Calculated properties

We ran SOGGA on a neutral H interstitial defect in NbWMo₂C₂ (P2₁, monoclinic) (24-atom cell, μi = μi(pure element)) (remark: doubtful: it includes the strain energy of another functional's geometry) and found that its defect formation energy is -0.20 eV.
We ran SevenNet-0 (machine-learned potential) on a neutral Si antisite on the Se site (site 2 of 2) in Sc₄SiSe₃ (I4/mmm, tetragonal) (32-atom cell, μi = μi(pure element)) and found that its defect formation energy is 1.62 eV.
When a neutral vacancy on the O sublattice in PbB₂ZrO₆ (R3̄, rhombohedral) (30-atom cell, μi = μi(pure element)) is calculated with PBEsol, the defect formation energy is 6.09 eV.
We ran r²SCAN+D3(BJ)-ATM on a neutral vacancy on the Na sublattice (site 2 of 2) in Na₂AgTlF₆ (R3, rhombohedral) (30-atom cell, μi = μi(pure element)) and found that its defect formation energy is 4.99 eV.
We ran TM on a neutral vacancy on the La sublattice in LaMnRuP₂ (I4̄m2, tetragonal) (25-atom cell, μi = μi(pure element)) (remark: doubtful: it includes the strain energy of another functional's geometry) and found that its defect formation energy is 4.78 eV.
When a neutral vacancy on the Ba sublattice (9-fold site) in Ba₃Ti₄O₉ (R3̄m, rhombohedral) (32-atom cell, μi = μi(pure element)) is calculated with r2SCAN, the defect formation energy is 1.52 eV.
When a neutral vacancy on the Se sublattice (6-fold site) in BaCaZnSe₃ (Cmcm, orthorhombic) (36-atom cell, μi = μi(pure element)) is calculated with r²SCAN+D3(BJ), the defect formation energy is 4.07 eV.
When a neutral P antisite on the Nb site in NbRhP (Pnma, orthorhombic) (24-atom cell, μi = μi(pure element)) is calculated with optPBE-vdW (remark: doubtful: it includes the strain energy of another functional's geometry), the defect formation energy is 2.17 eV.
We ran r2SCAN on a neutral vacancy on the N sublattice (3-fold site) in LaZn₃N₃ (P6₃/mmc, hexagonal) (42-atom cell, μi = μi(pure element)) and found that its defect formation energy is 2.85 eV.
When a neutral vacancy on the Sr sublattice (6-fold site) in Sr₄Te₃ (R3̄m, rhombohedral) (Sr-rich case, periodic cell with 28 atoms) is calculated with LDA (remark: doubtful: it includes the strain energy of another functional's geometry), the defect formation energy is 3.21 eV.
We ran MACE-MPA-0 (machine-learned potential) on a neutral Sc antisite on the In site (site 3 of 3) in Sc₂In₃AlN₆ (Pmm2, orthorhombic) (48-atom cell, μi = μi(pure element)) and found that its defect formation energy is -4.58 eV.
When a neutral Pd antisite on the Y site in Y₂PdGe₂ (P4/mbm, tetragonal) (30-atom cell, μi = μi(pure element)) is calculated with r2SCAN, the defect formation energy is 1.96 eV.
We ran r²SCAN+D3(BJ) on a neutral Pt antisite on the Ti site in TiPtSTe₃ (P3m1, trigonal) (24-atom cell, μi = μi(pure element)) and found that its defect formation energy is 2.49 eV.
When a neutral C interstitial defect in Zr₈NO₃ (C2/m, monoclinic) (36-atom cell, μi = μi(pure element)) is calculated with PBEsol, the defect formation energy is -1.35 eV.
When a neutral Ag antisite on the Al site (next to 2 Ag, 6 Al and 4 Cu) in Ag₂CuAl₂ (Imm2, orthorhombic) (35-atom cell, μi = μi(pure element)) is calculated with BEEF-vdW (remark: doubtful: it includes the strain energy of another functional's geometry), the defect formation energy is 0.44 eV.
When a neutral Pt vacancy (site 2 of 3) in Th3Pt4 (R-3) (28-atom cell, Th-rich) is calculated with MS-PBEl (remark: doubtful: it includes the strain energy of another functional's geometry), the defect formation energy is -0.27 eV.
When a neutral Se antisite on the S site in BaLaCuS₂Se (Cmcm, orthorhombic) (36-atom cell, μi = μi(pure element)) is calculated with LDA (remark: doubtful: it includes the strain energy of another functional's geometry), the defect formation energy is 0.35 eV.
We ran MACE-MPA-0 (machine-learned potential) on a neutral vacancy on the Al sublattice in TiPdZnAl (F4̄3m, cubic) (32-atom cell, μi = μi(pure element)) and found that its defect formation energy is 1.50 eV.
When a neutral S antisite on the Se site (next to 3 Cd and 1 Zn) in Cd₃Zn₅S₅Se₃ (P1, triclinic) (32-atom cell, μi = μi(pure element)) is calculated with r²SCAN+D3(BJ) (remark: doubtful: it includes the strain energy of another functional's geometry), the defect formation energy is -0.34 eV.
We ran MACE-MPA-0 (machine-learned potential) on a neutral Pt vacancy (next to 2 Hf, 8 Pt and 2 Sc) in ScHfPt6 (P4/mmm) (32-atom cell, from the pure elements) and found that its defect formation energy is 2.11 eV.
We ran PET-OMAD-S (machine-learned potential) on a neutral Os antisite on the Hf site in HfOsP (P31m, trigonal) (27-atom cell, μi = μi(pure element)) and found that its defect formation energy is 3.40 eV.
We ran PET-OMat-S (machine-learned potential) on a neutral Al antisite on the Mg site in Mg₃Al₂Se₆ (R3, rhombohedral) (33-atom cell, μi = μi(pure element)) and found that its defect formation energy is 1.52 eV.
When a neutral Nb interstitial in NbW2MoS8 (Pmm2) (24-atom cell, from the pure elements) is calculated with r²SCAN+D3(BJ) (remark: doubtful: the cells may differ in a second way, such as a distortion that only some of them made, so their differences needn't come from the stated change), the defect formation energy is -0.12 eV.
We ran optB88-vdW on a neutral Sb interstitial in Ta2Ir2AlSb (Fdd2) (24-atom cell, from the pure elements) (remark: doubtful: it includes the strain energy of another functional's geometry) and found that its defect formation energy is 4.47 eV.